Compound; Symmetry; System; Theory; Remark; Result
wet-etch step in which HF(aq) with HCl(aq) cleaves the Si-Si bond of SiH(SiH3)2-SiH3 (cluster model of Si); -; 3 further explicit waters, etchant at 1 mol/L, its parts already together, direct path with no adduct; ωB97M-V/C-PCM//B3LYP-D4; this method missed its lab check; "largest free energy barrier at 25 °C measured from the reactants or any preceding minimum 142.2 kJ mol⁻¹; log10(k_Eyring/s⁻¹) per bond at 25 °C with 1 mol/L pre-associated etchant -12.1"
Ga4Pt13Y6; Im-3m; r2SCAN structure; LAK; -; resistivity–mean free path product, constant-λ approximation 29.9 ×10⁻¹⁶ Ω m²